- Nb$_6$CuAsP (space group P$\bar{6}$): DFT-HSE06 ΔE$_f$ -0.5 eV per atom
- Ga$_3$NPSb (space group C2): DFT-r2SCAN N(E) within ~0.4 eV of E$_F$ 0.188 states/eV per atom
- AgCuIn$_4$ (space group Fmmm), neutral Ag interstitial, 24-atom host supercell, chemical potentials taken from the elemental phases: DFT-PBEsol defect formation energy 0.4 eV
- Ni$_9$Si$_2$Sb (space group P4/mmm), neutral Sb-on-Ni antisite (site 4 of 4), 48-atom simulation cell: DFT-HSE06 N(E) within ~0.4 eV of E$_F$ 0.397 states/eV per atom